a Ta2Ru(001) slab (space group I4/mmm, no. 139) (4.8 Å film) was studied in HSE06 (remark: doubtful: it includes the strain energy of another functional's geometry), where its surface energy γ equals 3.87 J m⁻².

Within MS-B86bl, a neutral Te-site vacancy (VTe) in Sc3Sb2Te (space group P63/mmc, no. 194) (48-atom cell) is found to have a DOS near EF (about ±0.4 eV) of 0.414 states/eV per atom.

Pt5Se7STe2 (space group P-1, no. 2) (far pair) was studied in r2SCAN+D3(BJ), where its shortest S–S distance equals 4.836 Å.

Within PBE0-1/3, Tc-site Ru (RuTc) in TcCl3 (space group R-3m, no. 166) (1 in 6) is found to have a total magnetic moment per cell of 1 Bohr magnetons.

The (110) surface of Sr2MgSn (space group Fm-3m) (8.5 Å film) was studied in LDA (remark: doubtful), where its workfunction equals 3.33 eV.

Within PBEsol, a B2NP(11-20) slab (space group R3m, no. 160) (5.8 Å film) is found to have a calculated smallest valence-to-conduction band gap at the same k-point of 0.903 eV.

Within HSE06, S-site Sb (SbS) (6-fold site) in PbSnS2 (space group R3m, no. 160) (1 in 14) is found to have a calculated largest gap near EF of 0.412 eV and a calculated highest occupied to lowest unoccupied eigenvalue gap of 0.000 eV. Experimentally, undoped PbSnS2 (Pnma) has an optical gap of 1.05 eV.

A neutral Ga-site vacancy (VGa) in InGaAl2N4 (space group I-42m, no. 121) (32-atom cell, from the pure elements) was studied in r²SCAN, where its defect formation energy equals 7.29 eV.

a Nb6Cu7(10-11) slab (space group R-3m, no. 166) (8.4 Å film) was studied in PBEsol, where its DOS near EF (about ±0.2 eV) equals 0.920 states/eV per atom.

Within M11, a neutral S-site vacancy (VS) in Pd3NiS4 (space group P42/m, no. 84) (32-atom cell) (remark: doubtful: the run may have ended in a false, metastable or unconverged electronic or spin state) is found to have a calculated largest gap near EF of 0.783 eV and a calculated highest occupied to lowest unoccupied eigenvalue gap of 0.000 eV.

A 2D sheet of TaMoSe4 (space group Pm, no. 6) (3 layers) was studied in optPBE-vdW, where its workfunction equals 5.70 eV.

a ZrCu3(10-10) slab (space group P63/mmc, no. 194) (9.7 Å film) was studied in HISS, where its calculated electronic band gap equals 0.00 eV.

Within PBEsol+U+SOC, a (10-10) film of PrCd2 (about 9 Å thick, with Li for the outermost Cd) is found to have a DOS near EF (about ±0.2 eV) of 0.637 states/eV per atom, a highest spin moment of any atom of 2.030 Bohr magnetons and a maximum absolute local orbital moment of 1.106 Bohr magnetons.

L12 TiCo3 (space group Pm-3m, no. 221) was studied in LDA, where its DOS near EF (about ±0.4 eV) equals 1.469 states/eV per atom and its highest spin moment of any atom equals 0.000 Bohr magnetons.

The (100) surface of BaCuSF (space group P4/nmm) (8.1 Å film) was studied in PBEsol, where its ionisation energy equals 3.60 eV.

Zr2Cu2P3 (space group P-1, no. 2) was studied in LDA, where its DOS near EF (about ±0.4 eV) equals 0.374 states/eV per atom.

Within r2SCAN+SOC, Sc4IrNiCu2 (space group R-3m, no. 166) is found to have a DOS near EF (about ±0.4 eV) of 0.623 states/eV per atom.

A neutral Pt-site vacancy (VPt) (next to 1 Nb and 11 Pt) in NbPt8 (space group I4/mmm, no. 139) (27-atom cell) was studied in r²SCAN, where its mean radial displacement of the defect's first coordination shell (positive outward) equals -0.049 Å and its largest displacement magnitude among host-lattice atoms equals 0.081 Å.

Hg substituting for Cu in Cu2Ga2STe3 (space group C2) (1 in 8) was studied in HSE06 (remark: doubtful: it includes the strain energy of another functional's geometry), where its energy of substitution equals 1.62 eV.

A (101) film of Sc5Pd4Al (about 10 Å thick ({510} on the underlying cubic axes), with Au for the outermost Pd) was studied in HSE06, where its DOS near EF (about ±0.2 eV) equals 0.527 states/eV per atom.

Within r²SCAN, a neutral As interstitial in Ga3BN2As2 (space group Cm) (32-atom cell) is found to have a DOS near EF (about ±0.4 eV) of 0.115 states/eV per atom.

Within r²SCAN, the (110) surface of WP2 (space group C2/m) (8.7 Å film) is found to have a workfunction of 4.97 eV.

The neutral H interstitial (H_{i}) in PtNi3 (space group Cmmm, no. 65) (32-atom cell, Ni-rich) was studied in r²SCAN, where its defect formation energy equals 0.49 eV.

Within r2SCAN+rVV10, a TaPt2Ni(100) slab (space group Pmmn, no. 59) (4.4 Å film) is found to have a surface energy γ of 2.51 J m⁻².